Calculated properties

We ran revPBE on silver and found that its density of states within about 0.4 eV of the Fermi level is 0.278 states/eV per atom.

When a free-standing 2D crystal of InGaSe<sub>2</sub> (double layer, interlayer rotation 180°, Se at the Ga top site) is calculated with PET-OMAD-S+D3(BJ) (machine-learned potential), the binding energy of the two layers is 0.478 J/m².

We ran HSE on a free-standing 2D crystal of indium monosulfide and found that its ionization energy is 6.95 eV.

We ran EAM (force field) on Ni<sub>6</sub>FePt (Fm-3m) (superlattice with a 1 + 1 repeat) and found that its volume is 11.1 Å³ per atom.